According to r²SCAN+rVV10//rev-vdW-DF2, decomposition of adsorbed CCH2CH2CCCHCHC to adsorbed CCH2CH2C and adsorbed CCHCHC on Ir(111) with 5.8 preadsorbed O atoms per nm² (1.03 nm² cell) (remark: the same calculation in rev-vdW-DF2 missed its lab check on clean surfaces' barriers; the layer rearranges into a higher form than its reference, and a lower one may exist; the barrier may be too high, as the path starts above the reactants' lowest state) has an activation barrier from the adsorbed reactant of 1.61 eV.
At the RPBE//rev-vdW-DF2 level, the reaction SiN* → N* + Si* on Al-terminated RuAl(100) shows an activation barrier from the adsorbed reactant of 1.39 eV.
According to rev-vdW-DF2, the surface reaction Al(CH3)2ClI* → Al(CH3)2I* + Cl* on the Al-terminated γ-TiAl(110) surface (remark: this method missed its lab check; a lower path, on which other bonds change too, may exist; a reactant or product has no intact minimum; further bonds break past the saddle) has an activation barrier from the adsorbed reactant of 0.83 eV.
At the RPBE//rev-vdW-DF2 level, NH3* → NH2* + H* on ethylbenzene-precovered Mo(110) (1.7 molecules/nm²) (1.75 nm² cell, PhEt: ethylbenzene) (remark: the search may have missed a lower arrangement of the layer) shows an activation barrier from the adsorbed reactant of 0.78 eV and a reverse activation barrier from the separately adsorbed products of 1.51 eV.
At the rev-vdW-DF2 level, the reaction Ti(CH3C(CH3)O)* → Ti* + CH3C(CH3)O* on Si-terminated C54-TiSi2(111) (remark: this method missed its lab check; the barrier may be too low, as DFT didn't follow the whole path) shows an activation barrier from the adsorbed reactant of 1.49 eV.
At the optB88-vdW//rev-vdW-DF2 level, SiI2* → SiI* + I* on the Si-terminated CoSi2(111) surface (remark: the same calculation in rev-vdW-DF2 missed its lab check) shows an activation barrier from the adsorbed reactant of 0.22 eV and an energy of the transition state relative to the gas-phase reactant of -2.18 eV.
At the r²SCAN+rVV10//rev-vdW-DF2 level, the reaction (Cp)* → cyclo[CCHCHCHCH]* + H* on Ru/Si-terminated CsCl-type RuSi(110) (remark: the same calculation in rev-vdW-DF2 missed its lab check; the barrier may be too low, as DFT didn't follow the whole path) shows an activation barrier from the adsorbed reactant of 1.17 eV.
At the optB88-vdW//rev-vdW-DF2 level, dissociation of adsorbed SiBr3CH3 into SiBr2CH3* and Br* on Si-terminated t-MoSi2(112) (tetragonal) (remark: the same calculation in rev-vdW-DF2 missed its lab check) shows an activation barrier from the adsorbed reactant of 0.57 eV and an energy of the transition state relative to the gas-phase reactant of -0.08 eV.